Simulation summary

Compound & Space group & Functional & Average volume per atom [Å^3/atom] \\
\hline
NbMo$_3$ & Fm$\bar{3}$m & MACE-MPA-0 (machine-learned potential) & 16.3 \\
Mg$_2$InN & R$\bar{3}$m & HSE12+SOC & 17.0 \\
Ca4As2HBr & R-3m & DFT-LDA & 23.2 \\
PtAg$_3$ & P4/mmm & PET-OMAD-S (machine-learned potential) & 16.1 \\
Zr$_5$Zn & P4/mmm & MS-PBEl & 21.7 \\
In2SnS5 & P1 & PET-MAD-S 1.6 (machine-learned potential) & 29.7 \\
Ru$_4$NiPt$_3$P$_4$ & P$\bar{4}$3m & BEEF-vdW & 14.5 \\
MgCN2 & I-42d & r2SCAN meta-GGA & 13.8 \\